LC-ωPBE-D3(BJ)/SMD//B3LYP-D4 run on Ge–Ge bond cleavage in GeH2(OH)-GeH3 (Ge cluster model) by H2O, assisted by NH3, in aqueous solution, 3 additional explicit H₂O, etchant at 1 mol L⁻¹, associative reaction path (remark: this method missed its lab check) finished: reactant-complex free energy at 25 °C, referenced to the free reactants = 19.7 kJ mol⁻¹, free energy of intermediate 1 (adduct) at 25 °C with respect to the separated reactants = 54.5 kJ mol⁻¹, ΔG‡ of TS2 (Ge–Ge scission, 25 °C) measured from the separated reactants = 118.0 kJ mol⁻¹, Gibbs free energy of the second intermediate (bond cleaved, new group on the central atom) relative to the separated reactants at 25 °C = 103.2 kJ mol⁻¹, ΔG(TS3, H transfer) vs. separated reactants at 25 °C = 119.8 kJ mol⁻¹, Gibbs energy ΔG of the post-reactive complex relative to the reactants at infinite separation (25 °C) = 14.5 kJ mol⁻¹